Relaxed structures from a DFT study of H2O adsorbed on Ru(10-15) precovered with 1.8 (Cp) per nm²

They can include metastable forms and reference structures, such as a clean host or a free molecule. Learned potentials proposed many of the starting structures, and made any amorphous part.

A slab (C15H17ORu100), relaxed in rev-vdW-DF2 with the first 50 atoms held:
133
Lattice="14.2115 0 0 -6.4626 11.9131 0 0 0 22.5" pbc="T T F"
Ru 7.378 0.919 6
Ru 6.086 3.301 6
Ru 4.793 5.684 6
Ru 3.501 8.067 6
Ru 2.208 10.449 6
Ru 0.273 0.148 6.134
Ru -1.02 2.53 6.134
Ru -2.312 4.913 6.134
Ru -3.605 7.296 6.134
Ru -4.897 9.678 6.134
Ru 4.793 1.058 6.804
Ru 3.501 3.441 6.804
Ru 2.208 5.824 6.804
Ru 0.916 8.206 6.804
Ru -0.377 10.589 6.804
Ru 11.899 0.287 6.937
Ru 10.607 2.67 6.937
Ru 9.314 5.053 6.937
Ru 8.022 7.435 6.937
Ru 6.729 9.818 6.937
Ru 2.208 1.198 7.607
Ru 0.916 3.581 7.607
Ru -0.377 5.963 7.607
Ru -1.669 8.346 7.607
Ru -2.962 10.729 7.607
Ru 9.314 0.427 7.741
Ru 8.022 2.81 7.741
Ru 6.729 5.192 7.741
Ru 5.437 7.575 7.741
Ru 4.144 9.957 7.741
Ru -0.377 1.338 8.411
Ru -1.669 3.72 8.411
Ru -2.962 6.103 8.411
Ru -4.254 8.485 8.411
Ru -5.547 10.868 8.411
Ru 6.729 0.567 8.544
Ru 5.437 2.949 8.544
Ru 4.144 5.332 8.544
Ru 2.852 7.714 8.544
Ru 1.559 10.097 8.544
Ru 11.25 1.477 9.214
Ru 9.957 3.86 9.214
Ru 8.665 6.242 9.214
Ru 7.372 8.625 9.214
Ru 6.08 11.008 9.214
Ru 4.144 0.706 9.348
Ru 2.852 3.089 9.348
Ru 1.559 5.471 9.348
Ru 0.267 7.854 9.348
Ru -1.026 10.237 9.348
Ru 8.679 1.619 10.008
Ru 7.376 4.002 10.009
Ru 6.079 6.383 10.018
Ru 4.789 8.769 10.01
Ru 3.502 11.158 10.014
Ru 1.569 0.851 10.115
Ru 0.273 3.232 10.125
Ru -1.014 5.611 10.115
Ru -2.31 8.005 10.132
Ru -3.597 10.377 10.134
Ru 6.082 1.758 10.791
Ru 4.791 4.14 10.783
Ru 3.493 6.53 10.778
Ru 2.196 8.906 10.802
Ru 0.917 11.292 10.791
Ru 10.596 5.748 10.933
Ru 8.014 10.513 10.931
Ru 13.178 0.97 10.955
Ru 11.88 3.369 10.954
Ru 9.297 8.125 10.955
Ru 3.475 1.889 11.638
Ru 2.16 4.252 11.604
Ru 0.896 6.656 11.636
Ru 10.591 1.126 11.729
Ru 9.284 3.495 11.719
Ru 7.996 5.894 11.696
Ru 6.717 8.258 11.696
Ru -0.392 9.032 11.651
Ru 5.405 10.64 11.724
Ru -1.698 11.423 11.651
Ru 0.872 2.047 12.327
Ru -0.405 4.389 12.334
Ru -1.68 6.795 12.306
Ru -2.995 9.159 12.344
Ru -4.262 11.576 12.315
Ru 7.978 1.243 12.47
Ru 6.7 3.596 12.457
Ru 4.075 8.424 12.462
Ru 2.797 10.771 12.476
Ru 5.416 6.028 12.554
Ru 12.599 2.209 13.086
Ru 10.031 6.921 13.145
Ru 8.685 9.399 13.134
Ru 5.496 1.411 13.224
Ru 4.147 3.772 13.245
Ru 11.305 4.587 13.164
Ru 2.841 6.158 13.233
Ru 0.307 10.992 13.224
Ru 7.429 11.739 13.157
Ru 1.61 8.62 13.267
H 0.168 6.947 14.492
C 5.889 5.519 14.743
H -0.529 8.313 14.696
H 6.969 5.447 14.844
C 5.163 6.749 14.753
H 5.623 7.732 14.847
H 8.81 3.987 14.907
C 9.65 4.676 14.986
O 0.279 7.813 14.963
C 4.971 4.428 15.119
C 9.537 6.128 15.091
C 3.768 6.473 15.13
C 7.779 9.496 15.106
H 5.634 10.233 15.068
C 6.695 10.479 15.056
C -3.328 6.637 15.214
C -5.196 10.242 15.159
C -5.557 11.668 15.168
C 10.992 4.281 15.28
C 3.661 5.031 15.289
C -2.426 5.476 15.251
C 7.231 11.783 15.304
H 1.616 0.56 15.353
H 8.638 6.629 15.45
H 7.634 8.48 15.477
H 13.141 0.744 15.648
H 11.311 3.288 15.597
H -1.382 5.527 15.553
H -3.056 7.605 15.636
H -4.245 9.881 15.551
H 5.309 3.558 15.687
H 3.166 7.185 15.701
H 2.832 4.542 15.8

A slab (C15H17ORu100), relaxed in rev-vdW-DF2 with the first 50 atoms held:
133
Lattice="14.2115 0 0 -6.4626 11.9131 0 0 0 22.5" pbc="T T F"
Ru 7.378 0.919 6
Ru 6.086 3.301 6
Ru 4.793 5.684 6
Ru 3.501 8.067 6
Ru 2.208 10.449 6
Ru 0.273 0.148 6.134
Ru -1.02 2.53 6.134
Ru -2.312 4.913 6.134
Ru -3.605 7.296 6.134
Ru -4.897 9.678 6.134
Ru 4.793 1.058 6.804
Ru 3.501 3.441 6.804
Ru 2.208 5.824 6.804
Ru 0.916 8.206 6.804
Ru -0.377 10.589 6.804
Ru 11.899 0.287 6.937
Ru 10.607 2.67 6.937
Ru 9.314 5.053 6.937
Ru 8.022 7.435 6.937
Ru 6.729 9.818 6.937
Ru 2.208 1.198 7.607
Ru 0.916 3.581 7.607
Ru -0.377 5.963 7.607
Ru -1.669 8.346 7.607
Ru -2.962 10.729 7.607
Ru 9.314 0.427 7.741
Ru 8.022 2.81 7.741
Ru 6.729 5.192 7.741
Ru 5.437 7.575 7.741
Ru 4.144 9.957 7.741
Ru -0.377 1.338 8.411
Ru -1.669 3.72 8.411
Ru -2.962 6.103 8.411
Ru -4.254 8.485 8.411
Ru -5.547 10.868 8.411
Ru 6.729 0.567 8.544
Ru 5.437 2.949 8.544
Ru 4.144 5.332 8.544
Ru 2.852 7.714 8.544
Ru 1.559 10.097 8.544
Ru 11.25 1.477 9.214
Ru 9.957 3.86 9.214
Ru 8.665 6.242 9.214
Ru 7.372 8.625 9.214
Ru 6.08 11.008 9.214
Ru 4.144 0.706 9.348
Ru 2.852 3.089 9.348
Ru 1.559 5.471 9.348
Ru 0.267 7.854 9.348
Ru -1.026 10.237 9.348
Ru 8.67 1.622 10.009
Ru 7.381 4.001 9.999
Ru 6.085 6.389 10.011
Ru 4.793 8.766 10.025
Ru 3.495 11.15 10.011
Ru 1.566 0.859 10.122
Ru 0.271 3.234 10.129
Ru -1.021 5.611 10.13
Ru -2.312 8 10.113
Ru -3.594 10.383 10.127
Ru 6.084 1.76 10.792
Ru 4.789 4.14 10.79
Ru 3.497 6.52 10.783
Ru 2.197 8.91 10.782
Ru 0.906 11.29 10.801
Ru 13.171 0.968 10.91
Ru 11.873 3.366 10.935
Ru 10.596 5.751 10.937
Ru 9.297 8.117 10.947
Ru 7.999 10.505 10.922
Ru 2.183 4.259 11.642
Ru 0.864 6.63 11.609
Ru -0.402 9.04 11.644
Ru -1.684 11.418 11.648
Ru 10.574 1.107 11.739
Ru 3.475 1.902 11.653
Ru 9.29 3.499 11.71
Ru 7.99 5.882 11.714
Ru 6.719 8.264 11.723
Ru 5.413 10.654 11.728
Ru -0.432 4.424 12.325
Ru -1.678 6.813 12.315
Ru -3.026 9.173 12.329
Ru -4.26 11.525 12.308
Ru 0.869 2.014 12.43
Ru 7.971 1.239 12.476
Ru 6.688 3.625 12.468
Ru 5.414 5.987 12.454
Ru 2.782 10.804 12.465
Ru 4.126 8.415 12.554
Ru 12.502 2.152 13.098
Ru 11.273 4.628 13.135
Ru 8.711 9.366 13.076
Ru 7.384 11.681 13.109
Ru 5.482 1.467 13.226
Ru 4.214 3.803 13.224
Ru 2.864 6.15 13.245
Ru 10.01 6.978 13.167
Ru 1.556 8.538 13.238
Ru 0.304 10.998 13.267
H -1.141 9.301 14.464
C 1.288 1.517 14.673
C 0.498 2.7 14.703
C 4.634 7.906 14.742
H -1.861 10.64 14.714
H 2.375 1.504 14.765
H 0.909 3.708 14.784
H 5.718 7.835 14.835
C 3.912 9.137 14.753
H 4.38 10.119 14.844
H 8.21 5.011 14.922
O -1.03 10.162 14.945
C 0.423 0.371 15.014
C -0.884 2.345 15.049
C 9.225 5.394 15.013
C 10.407 4.56 15.117
C 3.711 6.815 15.111
C 2.513 8.865 15.124
C 13.294 0.895 15.182
C -2.675 5.454 15.215
C -3.203 6.824 15.254
C 9.574 6.757 15.274
C 2.401 7.423 15.284
H 10.368 3.508 15.403
H -1.521 3.001 15.645
H -1.684 5.202 15.591
H 8.887 7.537 15.6
H -2.617 7.685 15.57
H -5.662 11.411 15.552
H 12.483 0.36 15.677
H 4.046 5.946 15.681
H 1.913 9.576 15.697
H 1.577 6.94 15.809

A slab (C15H17ORu100), relaxed in rev-vdW-DF2 with the first 50 atoms held:
133
Lattice="14.2115 0 0 -6.4626 11.9131 0 0 0 22.5" pbc="T T F"
Ru 7.378 0.919 6
Ru 6.086 3.301 6
Ru 4.793 5.684 6
Ru 3.501 8.067 6
Ru 2.208 10.449 6
Ru 0.273 0.148 6.134
Ru -1.02 2.53 6.134
Ru -2.312 4.913 6.134
Ru -3.605 7.296 6.134
Ru -4.897 9.678 6.134
Ru 4.793 1.058 6.804
Ru 3.501 3.441 6.804
Ru 2.208 5.824 6.804
Ru 0.916 8.206 6.804
Ru -0.377 10.589 6.804
Ru 11.899 0.287 6.937
Ru 10.607 2.67 6.937
Ru 9.314 5.053 6.937
Ru 8.022 7.435 6.937
Ru 6.729 9.818 6.937
Ru 2.208 1.198 7.607
Ru 0.916 3.581 7.607
Ru -0.377 5.963 7.607
Ru -1.669 8.346 7.607
Ru -2.962 10.729 7.607
Ru 9.314 0.427 7.741
Ru 8.022 2.81 7.741
Ru 6.729 5.192 7.741
Ru 5.437 7.575 7.741
Ru 4.144 9.957 7.741
Ru -0.377 1.338 8.411
Ru -1.669 3.72 8.411
Ru -2.962 6.103 8.411
Ru -4.254 8.485 8.411
Ru -5.547 10.868 8.411
Ru 6.729 0.567 8.544
Ru 5.437 2.949 8.544
Ru 4.144 5.332 8.544
Ru 2.852 7.714 8.544
Ru 1.559 10.097 8.544
Ru 11.25 1.477 9.214
Ru 9.957 3.86 9.214
Ru 8.665 6.242 9.214
Ru 7.372 8.625 9.214
Ru 6.08 11.008 9.214
Ru 4.144 0.706 9.348
Ru 2.852 3.089 9.348
Ru 1.559 5.471 9.348
Ru 0.267 7.854 9.348
Ru -1.026 10.237 9.348
Ru 8.674 1.619 10
Ru 7.377 4.006 10.011
Ru 6.086 6.384 10.024
Ru 4.793 8.769 10.011
Ru 3.499 11.152 10.007
Ru 1.565 0.853 10.123
Ru 0.272 3.232 10.132
Ru -1.018 5.616 10.113
Ru -2.299 7.998 10.128
Ru -3.6 10.388 10.12
Ru 6.082 1.758 10.79
Ru 4.79 4.137 10.784
Ru 3.491 6.528 10.781
Ru 2.199 8.908 10.801
Ru 0.914 11.29 10.792
Ru 13.166 0.986 10.94
Ru 11.892 3.369 10.934
Ru 10.591 5.736 10.946
Ru 9.291 8.123 10.927
Ru 8.012 10.507 10.921
Ru 3.472 1.882 11.643
Ru 2.159 4.252 11.61
Ru 0.892 6.657 11.643
Ru -0.387 9.034 11.648
Ru 10.584 1.113 11.706
Ru 9.282 3.501 11.715
Ru 8.014 5.884 11.72
Ru 6.708 8.274 11.719
Ru 5.404 10.636 11.728
Ru -1.689 11.428 11.656
Ru 0.846 2.044 12.332
Ru -0.384 4.428 12.319
Ru -1.732 6.792 12.33
Ru -2.97 9.136 12.313
Ru -4.275 11.539 12.375
Ru 7.978 1.241 12.468
Ru 6.705 3.602 12.455
Ru 4.077 8.424 12.461
Ru 2.802 10.77 12.473
Ru 5.421 6.031 12.552
Ru 12.538 2.246 13.136
Ru 10.004 6.977 13.08
Ru 8.709 9.339 13.124
Ru 7.422 11.718 13.116
Ru 5.503 1.42 13.224
Ru 4.155 3.772 13.247
Ru 11.296 4.595 13.166
Ru 2.852 6.16 13.239
Ru 0.314 10.997 13.227
Ru 1.6 8.614 13.267
H 0.133 6.924 14.464
C -4.226 11.472 14.609
C 5.929 5.524 14.741
C 5.216 6.76 14.749
H -0.562 8.275 14.728
H 7.013 5.446 14.834
H 5.689 7.739 14.835
H -3.248 11.907 14.844
C 0.999 0.311 14.877
H 9.373 2.774 14.855
O 0.264 7.783 14.946
C 10.409 3.093 14.961
C -4.532 10.066 14.964
H 1.01 1.38 15.094
C 11.538 2.184 15.068
C 5 4.44 15.112
C 3.816 6.497 15.122
C -1.496 3.001 15.234
H 11.423 1.13 15.321
C -1.94 4.399 15.28
C 10.836 4.423 15.272
C 3.695 5.056 15.285
H -3.767 9.365 15.3
C 8.289 9.971 15.294
C 7.709 11.311 15.267
H -1.308 5.224 15.604
H 10.194 5.242 15.598
H -0.551 2.676 15.669
H 5.329 3.57 15.684
H 3.22 7.215 15.691
H 2.867 4.579 15.81
H 7.816 9.124 15.79
H 6.791 11.579 15.791

A slab (C15H17ORu100), relaxed in rev-vdW-DF2 with the first 50 atoms held:
133
Lattice="14.2115 0 0 -6.4626 11.9131 0 0 0 22.5" pbc="T T F"
Ru 7.378 0.919 6
Ru 6.086 3.301 6
Ru 4.793 5.684 6
Ru 3.501 8.067 6
Ru 2.208 10.449 6
Ru 0.273 0.148 6.134
Ru -1.02 2.53 6.134
Ru -2.312 4.913 6.134
Ru -3.605 7.296 6.134
Ru -4.897 9.678 6.134
Ru 4.793 1.058 6.804
Ru 3.501 3.441 6.804
Ru 2.208 5.824 6.804
Ru 0.916 8.206 6.804
Ru -0.377 10.589 6.804
Ru 11.899 0.287 6.937
Ru 10.607 2.67 6.937
Ru 9.314 5.053 6.937
Ru 8.022 7.435 6.937
Ru 6.729 9.818 6.937
Ru 2.208 1.198 7.607
Ru 0.916 3.581 7.607
Ru -0.377 5.963 7.607
Ru -1.669 8.346 7.607
Ru -2.962 10.729 7.607
Ru 9.314 0.427 7.741
Ru 8.022 2.81 7.741
Ru 6.729 5.192 7.741
Ru 5.437 7.575 7.741
Ru 4.144 9.957 7.741
Ru -0.377 1.338 8.411
Ru -1.669 3.72 8.411
Ru -2.962 6.103 8.411
Ru -4.254 8.485 8.411
Ru -5.547 10.868 8.411
Ru 6.729 0.567 8.544
Ru 5.437 2.949 8.544
Ru 4.144 5.332 8.544
Ru 2.852 7.714 8.544
Ru 1.559 10.097 8.544
Ru 11.25 1.477 9.214
Ru 9.957 3.86 9.214
Ru 8.665 6.242 9.214
Ru 7.372 8.625 9.214
Ru 6.08 11.008 9.214
Ru 4.144 0.706 9.348
Ru 2.852 3.089 9.348
Ru 1.559 5.471 9.348
Ru 0.267 7.854 9.348
Ru -1.026 10.237 9.348
Ru 8.674 1.62 10.002
Ru 7.378 4.005 10.014
Ru 6.085 6.383 10.025
Ru 4.789 8.768 10.011
Ru 3.501 11.152 10.009
Ru 1.563 0.853 10.129
Ru 0.271 3.225 10.13
Ru -1.017 5.618 10.114
Ru -2.305 8.006 10.129
Ru -3.599 10.384 10.119
Ru 6.082 1.756 10.791
Ru 4.792 4.137 10.78
Ru 3.492 6.527 10.783
Ru 2.198 8.907 10.801
Ru 0.918 11.291 10.791
Ru 11.893 3.369 10.929
Ru 10.592 5.735 10.946
Ru 9.293 8.13 10.945
Ru 8.014 10.507 10.936
Ru 13.174 0.976 10.961
Ru 3.469 1.887 11.636
Ru 2.155 4.254 11.608
Ru 0.892 6.659 11.641
Ru -0.387 9.035 11.646
Ru 10.583 1.114 11.709
Ru 9.286 3.501 11.719
Ru 8.012 5.888 11.717
Ru 6.713 8.263 11.702
Ru 5.406 10.649 11.716
Ru -1.692 11.425 11.652
Ru 0.866 2.03 12.34
Ru -0.386 4.43 12.317
Ru -1.727 6.806 12.325
Ru -2.992 9.155 12.331
Ru -4.263 11.572 12.315
Ru 7.975 1.24 12.47
Ru 6.702 3.599 12.457
Ru 4.073 8.424 12.463
Ru 2.801 10.769 12.475
Ru 5.422 6.021 12.555
Ru 12.533 2.249 13.128
Ru 10.011 6.972 13.084
Ru 8.725 9.37 13.142
Ru 5.492 1.412 13.223
Ru 4.143 3.766 13.24
Ru 11.296 4.597 13.162
Ru 2.856 6.161 13.241
Ru 0.315 10.994 13.226
Ru 7.45 11.726 13.164
Ru 1.603 8.615 13.268
H 0.125 6.938 14.445
C 5.928 5.434 14.749
C 5.254 6.692 14.748
H -0.561 8.287 14.743
H 7.009 5.32 14.84
H 5.764 7.648 14.849
H 9.323 3.059 14.881
O 0.263 7.785 14.945
C 11.434 2.276 15.021
C 10.385 3.29 14.951
C 4.965 4.384 15.123
C 3.844 6.476 15.119
C -1.529 2.975 15.219
C 8.097 9.3 15.216
H 5.88 9.731 15.177
C 6.902 10.106 15.162
C -4.995 10.211 15.154
C -5.538 11.578 15.156
H 11.21 1.234 15.255
C -1.85 4.406 15.274
C 10.938 4.565 15.296
C 3.678 5.041 15.286
C 7.245 11.49 15.296
H 1.524 0.546 15.378
H -3.974 9.982 15.452
H -1.137 5.176 15.562
H 10.388 5.443 15.635
H 8.122 8.262 15.551
H 13.045 0.343 15.689
H -0.617 2.568 15.658
H 5.264 3.502 15.693
H 3.27 7.213 15.687
H 2.832 4.589 15.804
